Calculated properties

formula	space group	method	remark	result	experiment
sulvanite-type Cu3VSe4	-	r²SCAN	-	bulk modulus 40 GPa	-
Mg2SnSiN4	Pmn2_1	Kwant, on bands from HSE06 with spin-orbit coupling	or less	peak tunnelling current density under forward bias -6 log₁₀ of A/cm²	-
SrCaCl4	I4_1/a	r²SCAN+rVV10	-	magnetic moment 0.00 μB per atom	-
TcCoSi4	I4/mcm	r²SCAN, with independent particles	-	193 nm k value of the film 3.22; real part of the film's complex refractive index at 193 nm 2.14; thickness for OD 3 at 193 nm 32 nm	-
Rb2SnAs2	Ibam	r²SCAN+rVV10	-	formation energy -0.55 eV per atom	-
CsCl-type HfRu	-	r²SCAN	-	majority-minus-minority spin polarisation of the current 0.00 %; smallest principal value of the plasma frequency tensor 4.26 eV; largest principal plasma frequency 4.26 eV; resistivity × mean free path (ρλ) 23.0 10⁻¹⁶ Ω m²; best-axis ρλ product 23.0 10⁻¹⁶ Ω m²; (ρλ)_max (worst axis) 23.0 10⁻¹⁶ Ω m²	-
ZnBe2Te3	Cc	r²SCAN+rVV10	-	magnetic moment 0.00 μB per atom	-
α-Sr2VO4	I4/mmm	r²SCAN+U	-	mass per unit volume 5.16 g/cm^3; energy relative to competing phases -10 meV/atom	-
CoNiSi	Pnma	r²SCAN	-	shear modulus 94 GPa; E 246 GPa	-
ScPtZn	Cmcm	r²SCAN	-	formation energy -1.02 eV per atom	-
Y5MgIn3	P6_3/mcm	r²SCAN	-	calculated band gap E_g 0.00 eV	-
zinc-blende GeSi	F-43m	r²SCAN, at 300 K with vibrations	-	V(300 K) from r2SCAN with phonon contributions 21.45 Å3/atom	-
C49 TiSi2(021) surface	Cmcm	r²SCAN	-	work function Φ 4.85 eV	TiSi2 (Fddd): work function 3.95 eV
BaTi6O13	C2/m	r²SCANh	-	total (electronic + ionic) dielectric constant 38.3	-
Mg7Pt2Au2	I4/mmm	r²SCAN	-	shear modulus 32 GPa; E 85 GPa	-
DyZn5(11-20) surface	P6/mmm	r²SCAN	-	surface formation energy 1.34 J/m^2	-